Simulation summary

## tetragonal Fe2CaSrO6 (P4/mmm), -1.5% isotropic strain within the (100) plane
PBE results
density of states within about 0.2 eV of the Fermi level: 0.223 states/eV per atom
spin polarisation near the Fermi level: -33.47 %
largest spin moment on one atom: 2.698 μB
mean in-plane stress, positive in tension: -3.435 GPa

## tetragonal In5N2Sb3 (I-4m2)
optB88-vdW results
density of states within about 0.2 eV of the Fermi level: 0.380 states/eV per atom

## hcp copper
r2SCAN results
remark: doubtful
density of states within about 0.2 eV of the Fermi level: 0.301 states/eV per atom

## orthorhombic Ni2CoMn (Pmmm), -0.8% isotropic strain within the (001) plane
PBEsol results
remark: not the ground state
density of states within about 0.2 eV of the Fermi level: 1.288 states/eV per atom
mean Fermi velocity: 2.011 10⁵ m/s
spin polarisation near the Fermi level: 8.14 %
largest spin moment on one atom: 2.451 μB
energy relative to the unstrained cell: 2.120 meV/atom
mean in-plane stress, positive in tension: -3.482 GPa

## tetragonal Cu4KSe3 (P4/mmm), under uniaxial strain of +2.4% in the [100] direction, other dimensions fixed
PBEsol results
density of states within about 0.2 eV of the Fermi level: 0.412 states/eV per atom
energy relative to the unstrained cell: 2.355 meV/atom
uniaxial stress, positive in tension: 1.781 GPa

## hexagonal AgC6 (P6/mmm)
GFN1-xTB (tight binding) results
density of states within about 0.2 eV of the Fermi level: 0.365 states/eV per atom

## MnP-type nickel monosilicide (Pnma), +2.4% isotropic strain within the (001) plane
r2SCAN results
density of states within about 0.2 eV of the Fermi level: 0.246 states/eV per atom

## β-MoB (Cmcm), at 10 GPa
revPBE results
density of states within about 0.2 eV of the Fermi level: 0.431 states/eV per atom
mean Fermi velocity: 5.947 10⁵ m/s